First-principles data

subsurface interstitial H under the Ru(10-11) surface, the most weakly bound atom of an adsorbed layer of 15.1 H atoms/nm² (10 per cell), with the others left on the surface, most stable site 2.15 to 4.3 Å deep by rev-vdW-DF2 -> Δr_max of the host atoms (due to all H in the cell) 0.08 Å, total strain energy of the substrate in the simulation cell, arising from all its H atoms 0.27 eV
interstitial carbon just below the molybdenum (100) surface, 1.3 C atoms/nm², most stable site up to 2.15 Å deep by rev-vdW-DF2 -> greatest distance moved by a host atom 0.68 Å, E_strain(host) 1.44 eV